DFT results

- dissociative ionization of gas-phase Ge(O)H by electron impact to give GeH⁺ + O + 2e⁻: ωB97M-V//ωB97X-D3(BJ) (remark: not checked against measurements) thermochemical threshold energy at 0 K 12.11 eV
- InGaZnO4 quenched into the amorphous state at 3 K ps⁻¹, Zn atom (bonded to 3 O; to 4 O without the defect; 1.73 Å from the defect) at an O vacancy (charge 0; the missing O was bonded to 1 In, 1 Ga and 2 Zn; nearest metals Ga at 1.7 Å, Zn at 1.7 Å, In at 2.6 Å, Zn at 2.8 Å and Ga at 3.7 Å): DFT (r2SCAN) (remark: not checked against measurements; a learned potential made the glass; with the core hole its sign may differ) initial-state Zn 1s binding-energy shift (relative to its element's mean in the defect-free film) 0.52 eV, initial-state Zn 1s binding-energy shift (relative to the same atom without the defect) 0.56 eV
- one chromium atom on free-standing monolayer 1H-MoTe2 with oxygen in place of one tellurium of the upper face: RPBE on r²SCAN+rVV10 geometries (remark: not checked against measurements; a trap on the path costs more to leave; assumes that the spin changes freely) barrier to pass through the sheet from where it lands (from above) 1.07 eV, barrier to pass through the sheet from where it lands (from below) 0.84 eV
- AlH2_ads → AlH_ads + H_ads on aluminum-terminated RuAl(100): harmonic transition-state theory on RPBE//rev-vdW-DF2 log10 of the forward rate constant in s⁻¹ (200 °C) 4.0, log10 of the forward rate constant in s⁻¹ (300 °C) 5.6, log10 of the forward rate constant in s⁻¹ (400 °C) 6.7, log10 of the backward rate constant in s⁻¹ (300 °C, per site at unit coverages) 8.7
- amorphous In-Zn oxide (In:Zn = 2:1), O atom (bonded to 2 In and 2 Zn; 3.36 Å from the defect) at an O vacancy holding one H (charge +1; as H on metal; the missing O was bonded to 3 In and 1 Zn; nearest metals Zn at 1.8 Å, In at 2.1 Å, In at 2.3 Å, In at 2.6 Å and In at 3.4 Å): DFT (r2SCAN) (remark: not checked against measurements; a learned potential made the glass; without the cell's charged background, about 0.2 eV higher per unit of positive charge; with the core hole its sign may differ) initial-state O 1s binding-energy shift (relative to its element's mean in the defect-free film) 0.02 eV, initial-state O 1s binding-energy shift (relative to the same atom without the defect) -0.05 eV
- clean (100) surface of TiN, C atom (in C3H7Cl2Si; bonded to 2 H, C and Si) of reacted Si(nPr)Cl3 (split into C3H7Cl2Si (on Ti) and Cl (on Ti)), coverage 0.86 per nm²: RPBE ΔSCF on r²SCAN+rVV10 geometries (remark: not checked against measurements; other products may be lower; the hole is probably overscreened in this small cell; a charge-transfer final state, so the main line may lie higher) core-level C 1s binding-energy shift (relative to C bonded to 2 H, C and Si in gaseous Si(nPr)Cl3, after adding the adsorbate-free surface's work function) -3.39 eV
- D022 Al3Hf in I4/mmm, D022 structure: r²SCAN + SOC + Boltzmann transport (remark: the same calculation in r2SCAN missed its lab check) phonon-limited resistivity at 295 K (along a) 9.21 μΩ cm, phonon-limited resistivity at 295 K (along c) 10.0 μΩ cm, phonon-limited resistivity at 295 K (averaged over directions) 9.46 μΩ cm
- GaN, substitutional Si on the N site, charge -1, no free-carrier scattering, 1e20 defects/cm³, averaged over directions: HSE06 (partly with r²SCAN force constants) + T-matrix and Boltzmann transport (remark: the same calculation in r2SCAN missed its lab check on dopants that give free carriers; the change in the bonds probably reaches beyond the atoms calculated) lattice thermal conductivity at 300 K (with only the defect's mass change) 233 W/(m K)
- t-Hf0.5Zr0.5O2:Sr (P42/nmc) with 6.25% Sr on the cation sublattice and 3.12% charge-compensating V_O on the O sublattice, clamped to the polar phase's (001) plane at 0% biaxial strain, in its own lowest orientation, one quasi-random Hf15Zr15Sr2O62 cell: r²SCAN+rVV10 (remark: not checked against measurements; the tetragonal cell is distorted, and is tetragonal only on average) shortest edge of the pseudocubic cell 5.046 Å, middle edge of the pseudocubic cell 5.105 Å, longest edge of the pseudocubic cell 5.275 Å
- acetic acid adsorbed on Ir(111), with a quarter layer of O in fcc hollows (2×2), coverage 0.98 per nm², reacted: split into C2H3O (on Ir and O) and OH (on Ir), 1 C-O bond opened: rev-vdW-DF2 (remark: not checked against measurements; other products may be lower) reactive adsorption energy from the gas (negative if exothermic) -1.22 eV
- MoSi2 in I4/mmm, C11b structure, in tension along [110], other stresses relaxed: DFT (PBEsol) (remark: the same calculation in r2SCAN missed its lab check; in r2SCAN an instability sets in before the peak) ideal tensile strength (first peak of the true stress) 41.5 GPa
- Ge in Fd-3m, under a constant hydrostatic pressure of 8 GPa, in tension along [100], other stresses relaxed, stress and strain counted from the hydrostatic state: RPBE (remark: past the first instability in r2SCAN) true tensile stress (at 22.5% tensile strain) 17.2 GPa, true tensile stress (at 23.8% tensile strain) 16.9 GPa, true tensile stress (at 25% tensile strain) 16.4 GPa
- Si(100)-(2×1) with the dangling bond of each dimer atom saturated by H, band of the scissor of CH2 bonded to C and N (mixed with the antisymmetric deformation of CH3 bonded to C; one mode per cell) at the reacting site after the step Si-H* + Hf(NEtMe)4 → Si-NEtMe* + HfH(NEtMe)3, 1.2 nm² cell: r²SCAN+rVV10 (remark: the product may have lower forms) share of the named motion in the band 65 %
- clean (110) surface of NiAl, surface Al atom (bonded to 6 Ni and 4 Al, and to Br of the adsorbate; 0.1 Å below the adsorbate-free surface's top heavy atom; one of 2 alike) beside reacted Br2 (split into 2 × Br (on Al and Ni)), coverage 1.08 per nm²: r²SCAN ΔSCF on r²SCAN+rVV10 geometries (remark: its lab check passed, but had no case like this; other products may be lower) core-level Al 2p3/2 binding-energy shift (relative to the substrate's own line) 0.37 eV, initial-state part of the Al 2p3/2 shift (relative to the substrate's own line) 0.53 eV, final-state (screening) part of the Al 2p3/2 shift (relative to the substrate's own line) -0.16 eV
- the first transition state in the aqueous oxidation of the Si-H bond of Si(SiH3)2(OH)-H (a cluster model of silicon) by peracetic acid, 3 further explicit waters, etchant at 1 mol/L, multistep oxidation; at this point: Si-O forms: ωB97M-V/SMD//B3LYP-D4 Si-H Wiberg bond order (bond to the leaving group) 0.85, intrinsic atomic orbital charge on the central Si 0.69 e, intrinsic atomic orbital charge on the leaving H -0.21 e, Si-O Wiberg bond order (forming bond) 0.17
- oxygen vacancy near the a-Al2O3/a-InGaZnO4 interface, 2.5 Å into the amorphous InGaZnO4 from interface 2, at a site bonded to 1 Ga + 2 In + 1 Zn, Fermi level at the VBM of amorphous InGaZnO4, against O2 molecules: DFT (r2SCAN) (remark: one site in one model; a nearby site is lower; a lower state of another sort isn't counted; a lower structure may be missing; not checked against measurements) formation energy (charge +2) 1.06 eV